Simulation summary

Sb2OSe2 [C2/m, no. 12] by r²SCAN+rVV10 → stiffness coefficient c44 39.5 GPa, stiffness coefficient c55 9.1 GPa, stiffness coefficient c66 13.5 GPa, stiffness coefficient c15 0.4 GPa, stiffness coefficient c25 -7.9 GPa, stiffness coefficient c35 -7.4 GPa
Cu4Ni3Mn [C2/m, no. 12] by r2SCAN meta-GGA → stiffness coefficient c11 308 GPa, stiffness coefficient c12 112 GPa, stiffness coefficient c13 111 GPa, stiffness coefficient c22 248 GPa, stiffness coefficient c23 151 GPa, stiffness coefficient c33 265 GPa
CuSiF6·4H2O [P2_1/c, no. 14] by r²SCAN+rVV10 → stiffness coefficient c44 6.6 GPa, stiffness coefficient c55 25.4 GPa, stiffness coefficient c66 11.1 GPa, stiffness coefficient c15 -7.0 GPa, stiffness coefficient c25 0.0 GPa, stiffness coefficient c35 13.4 GPa
RhNiGe2 [Pmc2_1, no. 26] by r2SCAN meta-GGA → stiffness coefficient c11 173 GPa, stiffness coefficient c12 133 GPa, stiffness coefficient c13 149 GPa, stiffness coefficient c22 236 GPa, stiffness coefficient c23 116 GPa, stiffness coefficient c33 280 GPa
Ga4NiGd [Cmcm, no. 63] by r2SCAN meta-GGA → stiffness coefficient c11 172 GPa, stiffness coefficient c12 48.9 GPa, stiffness coefficient c13 78.6 GPa, stiffness coefficient c22 174 GPa, stiffness coefficient c23 54.0 GPa, stiffness coefficient c33 151 GPa
V3AlO9 [C2/c, no. 15] by r2SCAN meta-GGA → stiffness coefficient c46 2.1 GPa
CoBa3C4 [C2/m, no. 12] by r2SCAN meta-GGA → stiffness coefficient c46 9.6 GPa
Al2Ca3P4 [C2/c, no. 15] by r2SCAN meta-GGA → stiffness coefficient c11 120 GPa, stiffness coefficient c12 31.5 GPa, stiffness coefficient c13 38.9 GPa, stiffness coefficient c22 146 GPa, stiffness coefficient c23 34.1 GPa, stiffness coefficient c33 95.2 GPa
AlZnY2 [P4/mmm, no. 123] by r2SCAN meta-GGA → stiffness coefficient c11 98.6 GPa, stiffness coefficient c12 46.3 GPa, stiffness coefficient c13 51.9 GPa, stiffness coefficient c33 101 GPa, stiffness coefficient c44 64.9 GPa, stiffness coefficient c66 62.3 GPa
GaCsS3 [P2_1/c, no. 14] by r²SCAN+rVV10 → stiffness coefficient c46 0.5 GPa
Fe2TiV3P6O24 [P1, no. 1] by r²SCAN+U → stiffness coefficient c44 61.3 GPa, stiffness coefficient c55 54.8 GPa, stiffness coefficient c66 50.5 GPa, stiffness coefficient c14 4.1 GPa, stiffness coefficient c15 -11.1 GPa, stiffness coefficient c16 11.7 GPa
Ni5Ca2Si4 [Fmmm, no. 69] by r2SCAN meta-GGA → stiffness coefficient c44 67.6 GPa, stiffness coefficient c55 95.0 GPa, stiffness coefficient c66 31.0 GPa